First-principles data

N diffusion along the coincidence interface between Rh (111) and the Ta-terminated (0001) face of WC-type TaN, surface cell ratio 16:13, misorientation 13.9°, ε1 = 1.5% and ε2 = 1.5% in TaN by GGA-PBEsol (remark: the same calculation in r2SCAN missed its lab check; an idealized interface) → N_i migration barrier, [-101] direction 2.13 eV, N_i migration barrier, [1-21] direction 2.13 eV